When the reaction [C4H9O3P]H* + Hf(NMe2)4 → [C4H9O3P]Hf(NMe2)3* + HNMe2 (Hf(NMe2)4 = tetrakis(dimethylamido)hafnium) at a full inhibitor layer of butylphosphonic acid (bound by BuPO3H2 + OH* → PC4H10O3* + H2O; 3.4 per nm²) on amorphous SiO2 surface bearing 4.1 OH groups per nm² (lateral cell area 1.45 nm², under 10 Pa of gas) is calculated with transition-state theory on ωB97M-V//r2SCAN+rVV10 (remark: not checked against measurements; a chelated product may be lower; from a constrained structure, not a true saddle; one patch of a glass that a learned potential made; the slab has a lower form; the top may be a constrained point on the way into the layer; with estimated vibrations), the log10(net TOF / s⁻¹) at 150 °C, without competing reactions is 2.1, the log10(net TOF / s⁻¹) at 250 °C, without competing reactions is 0.7 and the log10(net TOF / s⁻¹) at 350 °C, without competing reactions is -0.2.